Formula	Symmetry	Case	Functional	Total magnetic moment per cell [μB]	max. atomic spin moment ms [μB]
Sr2SnO4	Cmce	Rh substituting for Sn, 1 in 4	GGA-PBEsol	1	0.524